Simulation summary

CuPt-ordered In2AsP / r2SCAN+rVV10 and r2SCAN / wavenumber of the most intense infrared band 293 cm-1 / IR intensity of the most intense mode 560 km/mol / sum of infrared (IR) band intensities 1265 km/mol / highest polar LO phonon frequency 329 cm-1
BiCuO3 (space group Pnma) / r²SCAN / pressure shift rate of the highest-frequency vibrational mode 7.7 cm-1/GPa / γ_i of the highest-frequency mode 0.48 / γ_min for phonon modes with ω ≥ 50 cm-1 -0.6 / B_0 43 GPa
In2TeSe4 (space group I4/m) / r2SCAN with spin–orbit coupling / intrinsic charge-carrier density (n_i, 900 K) 1.2e+16 cm⁻³
Ba2CdB6O12 (space group R-3) / HSE06 / high-frequency dielectric constant ε_∞ 2.80 / index of refraction (n) 1.67 / refractive index anisotropy (Δn) 0.119 / reflectance R (hν < E_g) 0.063 / electronic polarizability 22.9 Å³ per formula unit
HfP2Se6 (space group R3), at T = 300 K / r2SCAN+rVV10 / median phonon mean free path for heat conduction 46 nm / κ-weighted median phonon speed 1.8 km/s / median lifetime of heat-carrying phonons 25 ps
PaPt3 (space group P63/mmc) / PBEsol with spin–orbit coupling / plasma frequency along the a axis 3.2 eV / plasma frequency ω_p along c 2.9 eV
CaIn (space group Pm-3m) / r²SCAN / EPC constant λ 0.56 / share of the total EPC constant due to the three lowest-frequency phonon branches 86 % / T_c 0.74 K / anisotropic superconducting transition temperature 0.77 K / critical temperature T_c estimated with McMillan's equation 0.88 K / Allen–Dynes T_c 0.90 K
Sr3Zn2P4 (space group C2/m), at T = 300 K / r²SCAN / median phonon mean free path for heat conduction 31 nm / κ-weighted median phonon speed 2.6 km/s / median lifetime of heat-carrying phonons 10 ps
CdGe2O5 (space group P-1) / r²SCAN / Ge–O nearest-neighbor distance 1.75 Å / Cd–O nearest-neighbor distance 2.22 Å
orthorhombic distrontium germanide, at T = 300 K / r²SCAN / cubic anharmonicity of the forces at classical thermal amplitudes as a percentage of the harmonic term 19 / percent of heat-carrying phonon scattering due to four-phonon processes 10 / percent of lattice heat conduction due to interband phonon tunneling 16
LaIn(AsO4)2 (space group I-4) / r²SCAN (remark: signs depend on the cell's orientation) / e14 component of the piezoelectric stress tensor -0.17 C/m2 / e15 component of the piezoelectric stress tensor 1.10 C/m2 / e31 component of the piezoelectric stress tensor 1.10 C/m2 / e36 component of the piezoelectric stress tensor 0.03 C/m2
Ag6SbAsS6 (space group R3) / r²SCAN / constant-volume specific heat (Cv, 298 K) 0.316 J/g·K
SrSiTeO6 (space group P312) / r²SCAN / formation energy -2.31 eV per atom
lutetium orthoaluminate (space group Pnma) / r²SCAN / phonon frequency ω of the mode with the highest Raman intensity 295 cm-1 / area percentage of the strongest Raman peak 14 / Raman scattering efficiency of the most intense mode 12 ×10⁻⁹ per cm per sr / Raman scattering efficiency integrated over the whole spectrum 83 ×10⁻⁹ per cm per sr / ⟨ε_∞⟩ 3.82
CdMoTeO6 (space group P-421m), electrons / HSE06 with spin–orbit coupling / Seebeck coefficient (1e+18 cm⁻³ doping, 900 K) -794 uV/K / Seebeck coefficient (1e+19 cm⁻³ doping, 900 K) -596 uV/K / Seebeck coefficient (1e+20 cm⁻³ doping, 900 K) -397 uV/K / Seebeck coefficient (1e+21 cm⁻³ doping, 900 K) -199 uV/K
α-platinum(IV) oxide (space group P-3m1) / r2SCAN with spin–orbit coupling / S_undoped(900 K) -446 uV/K